Calculated properties

Calculations on C₄H₆ClCuN₁₀ [No. 13] with r2SCAN+rVV10 shifted to the HSE06 gap yield an index of refraction at 589 nm of 1.59 and a direct absorption coefficient at 589 nm of 28 per μm.